DFT results

| formula | symmetry | case | functional | result |
|---|---|---|---|---|
| CdZnTe2 | Pmm2 | +2% biaxial strain in the (001) plane, other dimensions held | r2SCAN | E_strained − E_unstrained 7.267 meV per atom; average in-plane stress (tensile positive) 1.752 GPa |
| AgSnGaF₆ | P312, No. 149 | at 10 GPa | PBEsol | volume per atom 13.1 Å³ per atom |